First-principles data

Calculations on C4H5N2O3P [P21/c] (at 1 GPa) with rVV10 yield an effective mass of electrons of 2.57 m₀.

Calculations on cesium manganese bromide [P63/mmc] with HSE06 (remark: not the ground state) yield an effective mass of electrons of 1.08 m₀.

With PBEsol+D3, we obtain for Mg6SSeTe4 [P3m1] (+1.12% shear strain between [0001] and [11-20]) an effective mass of electrons of 0.22 m₀.

Calculations on chalcopyrite zinc silicon arsenide [I-42d] (uniaxial [001] strain of +2.4%) with N12 yield an effective mass of electrons of 0.07 m₀.